Computed values

With a tunnelling model on r²SCAN (VASP, relaxed), we obtain for In for Si in plane 2 (site 1, with 4 Si as neighbours) at a contact of amorphous Ti0.50Si0.50 on Si, sample 12 a base-10 logarithm of the contact resistivity in Ω·cm² of -8.90.
Calculations on the Ru (11-22) grain boundary with substitutional S at the loose site with PET-MAD (a learned potential) yield a segregation energy normalised per defect of 0.221 eV and a grain boundary excess volume of 0.739 angstrom.
With RPA (VASP), we obtain for oxygen on +0.8%-strained Pd_ML/Ru(0001) an Ead of O at 1/4 ML coverage of -0.901 eV, a differential O chemisorption energy (1/4 → 1/2 ML) of -0.0753 eV and a ΔE_ads(O, 1/2 → 1 ML) of 1.26 eV.
With PET-MAD (a learned potential, unrelaxed), we obtain for a substitutional arsenic impurity at the amorphous-Ti0.62Si0.38-on-Si contact (sample 2, atomic plane 2, Si site 4, first shell of 1 Ti and 4 Si) a segregation energy E_seg from the bulk of 0.123 eV.
With HSE06, we obtain for As moving along the O-Si⁴⁺-O linkage at the boundary of SiO2 with (111)-oriented silicon (structure D, around site 18, 138° and 131° Si-O-Si bridges) a form. energy w.r.t. the atom in c-Si of 3.68 eV and a site energy difference (final site minus initial site) of 0.974 eV.
Calculations on O-covered Pd(111) prepared by dosing 1 L of O2 at 700 K with kinetic Monte Carlo on the mean of r²SCAN and BEEF-vdW yield an O_ads coverage of 0.002 ML.
Calculations on oxygen on a monolayer of Al on Os on Ir(111) with HSE06 (VASP) yield an Ead of O at 1/4 ML coverage of -4.88 eV and a work function shift at 1/4 ML coverage of 0.33 eV.
With PET-MAD (a learned potential), we obtain for the Cu Σ11(113) grain boundary with C at interstitial site 1, C substituted at the loose site and a vacancy at the tight site in a 3-fold supercell a segregation energy normalised per defect of -0.658 eV, a grain boundary energy per unit area of -0.0546 J m-2 and a grain boundary excess volume of 0.772 angstrom.
With PET-MAD (a learned potential, unrelaxed), we obtain for In for Ge in plane 3 (site 3, with 2 Ge and 2 Si as neighbours) at a contact of amorphous Ti0.50(Si,Ge)0.50 on Si0.5Ge0.5, sample 9 a segregation energy E_seg from the bulk of 0.0802 eV.
Calculations on oxygen chemisorbed on a one-atom-thick vanadium overlayer on the (0001) face of ruthenium with PET-MAD (a learned potential) yield an Ead of O at 1/4 ML coverage of -6.56 eV, a differential O chemisorption energy (1/4 → 1/2 ML) of -6.06 eV, a ΔE_ads(O, 1/2 → 1 ML) of -5.25 eV and an O–surface stretching frequency at 1/4 ML of 529 cm^-1.
Calculations on S_Ge at the a-Ti0.50(Si,Ge)0.50/Si0.5Ge0.5 contact (plane 3, site 6, 1 Ge + 3 Si neighbours, wide sample 1) with PET-MAD (a learned potential, unrelaxed) yield a segregation energy E_seg from the bulk of -0.584 eV.
With r²SCAN (VASP, relaxed), we obtain for As replacing Si at site 5, coordinated by 8 Ti and 1 Ge, in the amorphous layer of an a-Ti0.62(Si,Ge)0.38/Si0.5Ge0.5 contact (sample 1) a segregation energy E_seg from the bulk of -1.37 eV, an electron injection barrier shift of -0.00771 eV and a ΔV on dopant incorporation of 1.26 Å3.
Calculations on oxygen diffusion along O–Si⁴⁺–O around site 23 in model B of the Si(110)/SiO2 interface (Si–O–Si bond angles of 139° and 128°) with HSE06 yield a form. energy w.r.t. the atom in c-Si of 4.46 eV, a site energy difference (final site minus initial site) of -0.246 eV and a migration barrier Em of 1.74 eV.
Calculations on a (11-22) grain boundary in Ru with C in hole 2 and C in hole 3 with LDA (SIESTA, on a learned potential's structure, single-ζ) yield a specific grain boundary resistance of 0.5925 fΩ m².
With LDA (SIESTA, on a learned potential's structure, single-ζ, transmission mesh ang: 180), we obtain for a Σ3(112) grain boundary in W with S for its roomy atom, in a 4-fold cell a specific grain boundary resistance of 1.177 fΩ m².
With PET-MAD (a learned potential), we obtain for the Ge diffusion step along O-Si⁴⁺-O (site 131, θ(Si-O-Si) = 166°, 166°) in a strained amorphous SiO2 network (ε = +4.0%) with a VO defect a form. energy w.r.t. the atom in c-Si of 1.88 eV and a site energy difference (final site minus initial site) of 0.0984 eV.